tetragonal Nb5V2 in I4/mmm was studied in v2-sregTM, where its theoretical energy gap equals 0.00 eV.

Within DFT-HSE06, beta-Mn2V2O7 in C2/m ((001) biaxial strain, ε = -2.4%) is found to have a net spin moment of 0.91 μB per atom.